Co2Si2Ge (space group #164); SevenNet-0 (machine-learned potential); bulk modulus: 138 GPa
Au3VSe4 (space group #215), +0.75% biaxial strain in the (110) plane; r2SCAN+rVV10; theoretical smallest direct gap: 0.911 eV
Ga2SiS (space group #122), +2% uniaxial strain along [100], other dimensions held; r2SCAN+D4; energy relative to the unstrained cell: 2.792 meV/atom; uniaxial stress, positive in tension: 2.087 GPa
P2Te5 (space group Fdd2); PBEsol; formation energy: 0.2 eV/atom